At the HSE06-D3(BJ)//r²SCAN+rVV10 with a ωB97M-V cluster correction level, the etch step (*Si)GeBr3 + Br(g) → *Si• + GeBr4(g) (Br• breaking the last Ge-Si back bond, from the Ge side) on Si(111), with one H on each top Si atom (1.15 nm² cell) (remark: r2SCAN+rVV10 missed its lab check on barriers; a barrierless path may exist; semilocal DFT tends to lower or remove radicals' barriers; the saddle covers only a later part of the step; the saddle covers only part of the step) shows a reverse barrier from the adsorbed products of 0.95 eV.

At the hybrid DFT (HSE06) level, a regular O atom near the interface of amorphous Al2O3 on amorphous InGa3Zn2O8 (1.2 Å into the amorphous Al2O3 from interface 2, total charge +1, reaction: O-H → H on another O, sought towards the channel's middle) (remark: one path at one site in one model; the products have a lower arrangement; not checked against measurements) shows a reverse barrier of 1.27 eV and an energy of reaction (final minus initial state) of -0.36 eV.

According to DFT (r2SCAN), a near-interfacial O vacancy in the Al2O3/GaAs(001) heterostructure (Ga-terminated substrate) (0.1 Å into the amorphous Al2O3 from interface 1, the upper cation-terminated (001) face of GaAs against Al2O3, total charge +1, reaction: H in the O vacancy → the vacancy + H on a nearby anion) (remark: one path at one site in one model; the products have a lower arrangement; not checked against measurements) has a reverse barrier of 0.40 eV and an energy of reaction (final minus initial state) of 1.02 eV.

According to HISS, missing O atom near the interface of amorphous SiO2 with amorphous InGaZnO4, atomistic model 2 (3.4 Å into the amorphous InGaZnO4 from interface 2, total charge +2, reaction: H in the O vacancy + H on a nearby anion → the vacancy + H2) (remark: one path at one site in one model; the end is hardly a minimum; more than one step, with one saddle converged; the products have a lower arrangement; not checked against measurements) has a reverse barrier of 0.01 eV.

According to hybrid DFT (HSE06), a near-interface Si dangling-bond defect backed by one N and two C at nitrided SiO2 on 4H-SiC(11-20) (0.6 Å into the 4H-SiC from interface 1, total charge +1, reaction: among the atoms of Si-H, a step that forms C-H) (remark: one path at one site in one model; a more direct path may be much lower; the end differs between HSE06 and r2SCAN; this method missed its lab check) has a reverse barrier of 0.17 eV.

At the HISS level, V_O defect in the interface region of a-HfO2 on a-InGaZnO4 (2.6 Å into the amorphous InGaZnO4 from interface 2, total charge +2, reaction: H in the O vacancy + H on a nearby anion → the vacancy + H2) (remark: one path at one site in one model; the end was held apart, and is no minimum; the H2 is bound to the site; a doubtful saddle; no saddle lies above both ends; not checked against measurements) shows a reverse barrier of 0.00 eV.

At the rev-vdW-DF2//r²SCAN+rVV10 level, the etch step *NH2 + *NH → *N + NH3(g) (NH3 forming from NH2 and a neighbouring NH; once the site has reacted with 3 HCl) on bare TiN(100) surface (1.16 nm² cell) (remark: not checked against measurements; a higher saddle may lie on the way; its electronic state is in doubt; the initial surface may have a lower form; the saddle covers only a later part of the step; the saddle covers only part of the step) shows a reverse barrier from the adsorbed products of 1.49 eV.

According to r²SCAN+rVV10, a two-Si-backed N dangling-bond trap near Si3N4 on polar-face Al0.25Ga0.75N (1.8 Å into the amorphous Si3N4 from interface 2, the N face, (000-1), of Al0.25Ga0.75N against Si3N4, total charge 0, reaction: among the atoms of N• + H2, a step that breaks N-H and N-H and forms N-Si, N-H and Si-H) (remark: one path at one site in one model; a more direct path may be much lower; the products have a lower arrangement; not checked against measurements) has a reverse barrier of 0.31 eV.

At the r²SCAN+rVV10 level, the etch step (*O)SiF3 + HF(g) + H2O(g) → *OH + H2O(g) + SiF4(g) (HF breaking the last Si-O back bond, with H2O as the proton's relay; once the site has reacted with 1 HF) on α-quartz SiO2(0001) surface with 9.7 F atoms/nm² (1.44 nm² cell) (remark: this method missed its lab check on barriers; a higher saddle may lie on the way; the saddle covers only a later part of the step; the saddle covers only part of the step) shows a reverse barrier from the adsorbed products of 1.33 eV.

According to LC-ωPBE, a Ge-centred dangling bond with O₂Ge back-bonds near the interface of GeO2 on Ge(001), model #2 (1.1 Å into the amorphous GeO2 from interface 1, total charge 0, reaction: Ge• + H2 → Ge-H + H) (remark: one path at one site in one model; the products have a lower arrangement; not checked against measurements) has a reverse barrier of 0.05 eV and an energy of reaction (final minus initial state) of 1.04 eV.

At the r²SCAN+rVV10 level, a threefold-coordinated N with a dangling bond (bonded to two Si and one Ga) near Si3N4/GaN interfaces on polar GaN faces (1.1 Å into the amorphous Si3N4 from interface 1, the Ga face, (0001), of GaN against Si3N4, total charge 0, reaction: N• + H2 → N-H + H) (remark: one path at one site in one model; the released atom ends up bonded, not free; the products have a lower arrangement; not checked against measurements) shows a reverse barrier of 1.09 eV and an energy of reaction (final minus initial state) of -0.90 eV.

According to hybrid DFT (HSE06), an O vacancy near the interface of amorphous ZrO2 on amorphous SiO2 (2.0 Å into the amorphous ZrO2 from interface 1, total charge +1, reaction: H in the O vacancy → the vacancy + H on a nearby anion) (remark: one path at one site in one model; the products have a lower arrangement; not checked against measurements) has a reverse barrier of 0.45 eV and an energy of reaction (final minus initial state) of 2.32 eV.

At the RPBE level, ordinary Si–O bond in the vicinity of the interface of amorphous HfO2 on amorphous SiO2 (1.3 Å into the amorphous SiO2 from interface 1, total charge 0, reaction: Si-O + H2 → Si-H + H-O) (remark: one path at one site in one model; the products have a lower arrangement; not checked against measurements) shows a reverse barrier of 1.00 eV and an energy of reaction (final minus initial state) of 2.85 eV.

According to hybrid DFT (HSE06), a Si dangling bond (backed by two Si and one Ge, a model of the Pb1 centre) near the interface of SiO2 on fully strained Si0.75Ge0.25(001) (a_∥ = a_Si) (1.0 Å into the Si0.75Ge0.25 from interface 1, total charge +1, reaction: Si-H → bare Si + H in a nearby bond) (remark: one path at one site in one model; this method missed its lab check) has a reverse barrier of 0.58 eV.

At the rev-vdW-DF2//r²SCAN+rVV10 level, the reaction SiH3* + H* → SiH2* + H2(g) (elimination from an adsorbed fragment; the group's H leaves with the other site's H) at two bonded surface atoms (Ge-SiH3 and Ge-H) on Si(110) surface with its remaining dangling bonds terminated by H (1.25 nm² cell) (remark: not checked against measurements; may be too high, as the path was followed without spin; the path's product lies well above the lowest) shows a reverse barrier from the adsorbed products of 0.39 eV.

According to hybrid DFT (HSE06), V_O defect in the interface region of a-HfO2 on a-In3GaZn2O8 (0.5 Å into the amorphous In3GaZn2O8 from interface 2, total charge +1, reaction: H in the O vacancy → the vacancy + H on a nearby anion) (remark: one path at one site in one model; the products have a lower arrangement; not checked against measurements) has a reverse barrier of 0.47 eV and an energy of reaction (final minus initial state) of 0.94 eV.